r²SCAN with a full core hole gives an O atom (neighbours Ga at 1.95 Å (which has 4 O), In at 2.16 Å (5 O), In at 2.25 Å (5 O), In at 2.34 Å (6 O)) in amorphous InGaZnO4 (cooled at 3 K/ps) (defect-free, quenched sample 7, 1 eV broadening, energy scale calibrated to ZnO's measured peak) (remark: not checked against measurements; a learned potential made the glass) an O K-edge XAS peak cross-section (1st of 2 peaks) of 1.57 Mb and an O K-edge absorption cross section at the 2nd of 2 peaks of 0.66 Mb. r²SCAN+rVV10 predicts that a 4-atom Ni cluster on bare TaC(100) (lowest form found, unreacted with the surface) (remark: this method missed its lab check) has an E$_b$/n relative to isolated adatoms (positive = attractive) of 0.80 eV, a dissociation energy for loss of one atom as an isolated adatom of 1.19 eV, an excess energy per atom relative to the bulk metal of 0.65 eV, an average binding energy per atom of the supported cluster, free-atom reference (positive = bound) of 4.20 eV and a ΔE of fission into supported clusters of size 2 and 2 of 1.03 eV. optB88-vdW//rev-vdW-DF2 gives Si$_3$H$_8$* dissociation to SiH$_3$SiHSiH$_3$* + H* on the (112) face of Si-terminated tetragonal MoSi$_2$ carrying 2.4 (CH$_3$)$_3$CN per nm² (1.65 nm² cell) (remark: not checked against measurements; the layer rearranges into a higher form than its reference, and a lower one may exist) a ΔE$_{rxn}$ (species adsorbed separately) of -0.82 eV. DFT (r2SCAN) gives an O atom (bonded to 3 In and 1 Zn; 3.96 Å from the defect) at an O vacancy with one H 2.1 Å away (charge -1; as H on metal; the missing O was bonded to 3 In and 1 Zn; the metals nearest to the vacant site are In at 1.6 Å, In at 1.8 Å, Zn at 2.4 Å, In at 2.8 Å and In at 3.5 Å) in amorphous phase of In-Ga-Zn-O with 10:1:1 cation stoichiometry (remark: such values missed their lab check; a learned potential made the glass; it may ionize in a larger cell; metals trap two of the electrons, and in HSE06 such forms are almost never as stable as charge +1; the sign means little, as η is near 1) a ¹⁷O quadrupole coupling constant (C_Q) of -1.53 MHz and an asymmetry parameter of the nuclear quadrupole interaction of 0.93. TASK gives a Si vacancy near the Si$_3$N$_4$/Si(111) interface (7.0 Å into the Si from interface 1, at a site bonded to 4 Si) (remark: one site in one model; one charge is only metastable; the same calculation in HSE06 missed its lab check) a trap energy E$_T$ − E$_V$ for the +2/+1 transition, referenced to the Si valence band of -0.55 eV and a trap energy E$_T$ − E$_V$ for the +1/0 transition, referenced to the Si valence band of -0.37 eV. DFT (r2SCAN) predicts that the complex formed by a vacancy on the O sublattice and a La-on-Hf substitution in hafnon (HfSiO$_4$) (charge -1) (remark: such values missed their lab check) has an O 1s BE(defective) − BE(pristine), initial state only, 2-atom mean for the lower-valued of 2 kinds of site at 3.4 Å from the defect centre of -0.50 eV and an initial-state ΔE$_B$(O 1s) w.r.t. perfect crystal (one atom at r = 3.4 Å from defect center, higher-valued of 2 site types at this r) of -0.44 eV. HSE06 on r²SCAN geometries gives an O atom (bonded to 3 Ga; 2.57 Å from the defect) at an O vacancy holding two H (charge 0; as two H on metals; the missing O was bonded to 3 Ga; nearest metals Ga at 1.8 Å, Ga at 1.9 Å, Ga at 2.0 Å, Ga at 2.8 Å and Ga at 3.2 Å) in amorphous Ga$_2$O$_3$ (a-Ga$_2$O$_3$) (remark: such values missed their lab check; a learned potential made the glass) a ¹⁷O quadrupole coupling constant (C_Q) of 3.39 MHz. PBEsol at r²SCAN's lattice predicts that the complex formed by a B-on-Si substitution and a B-on-C substitution in β-SiC (3C polytype, charge 0, C3v symmetry) has a mean B–C bond length (3 bonds, defect B atom nearest to C) of 1.638 Å and a mean B–Si bond length (3 bonds, defect B atom nearest to Si) of 1.931 Å. r²SCAN on HSE06 geometries predicts that the complex formed by a Sc-on-Hf substitution and a C-on-O substitution in o-HfO$_2$ [#29] (charge 0, spin 1/2, on the O site with 3 Hf at a mean 2.10 Å, about C1 symmetry, nucleus: Sc with 6 O at 2.05 to 2.31 Å and 1 C at 2.21 Å, part of the defect, 2.21 Å from the atom with the most spin) (remark: not checked against measurements; this charge is never the stable one; the electron may be partly the host's own) has a ⁴⁵Sc quadrupolar coupling constant C$_Q$ of 25.1 MHz. PBEsol ΔSCF on r²SCAN+rVV10 geometries predicts that a B atom (in B2H5; bonded to 3 H and B, and to 2 Pd of the surface; one of 2 alike) of reacted B2H6 (split into B2H5 (on Pd) and H (on Pd)) on uncovered (111) face of palladium (coverage 0.95 per nm²) (remark: its lab check passed, but had no case like this; other products may be lower) has a binding energy of the B 1s photoemission line (zero at the Fermi level, calibrated using one measured line) of 188.98 eV. HISS predicts that C on Si's site near the interface of pseudomorphic Si0.75Ge0.25 on Si(001) (2.1 Å into the Si0.75Ge0.25 from interface 1, at a site bonded to 4 Si) (remark: one site in one model; shallow levels aren't counted) has a defect charge q stable over the whole Si$_{0.75}$Ge$_{0.25}$ bandgap of 0.00 e. r²SCAN on rescaled PBEsol geometries gives a self-supporting film (orientation (111), thickness 0.2 nm) of cubic Ni [#225] (1 atomic layer, 300 K, current along [10-1]) (remark: not checked against measurements) a width-normalised ballistic conductance for a chemical potential shift of -0.2 eV of 6.55 G₀/nm, a width-normalised ballistic conductance for a chemical potential shift of -0.1 eV of 6.78 G₀/nm, a width-normalised ballistic conductance for a chemical potential shift of +0.1 eV of 7.19 G₀/nm and a width-normalised ballistic conductance for a chemical potential shift of +0.2 eV of 6.83 G₀/nm.